DFT results

* Ca$_{2}$PF [Pmmn, #59], +3% isotropic strain within the (001) plane: HSE06 distance from F to its farthest first-shell neighbor 2.481 Å, relative change in the (001) interplanar spacing -2.527 %
* C$_{2}$F$_{4}$ [P2$_{1}$/c, #14]: HSE06+D3 distance from F to its farthest first-shell neighbor 1.318 Å
* F [C2/m], at 1.5 GPa: r2SCAN+D3(BJ) (remark: doubtful) distance from F to its farthest first-shell neighbor 1.398 Å, volumetric strain -12.30 %
* FrAgF$_{5}$ [C2/m, #12], +2% isotropic strain within the (010) plane: r2SCAN distance from F to its farthest first-shell neighbor 2.100 Å, relative change in the (010) interplanar spacing -0.366 %